tetragonal NaInTe<sub>2</sub> (I4/mcm, No. 140)
functional: G₀W₀@r²SCAN (with r²SCAN's spin-orbit coupling added)
lowest direct bandgap relative to the fundamental bandgap (one-shot GW with spin-orbit interaction): 0.27 eV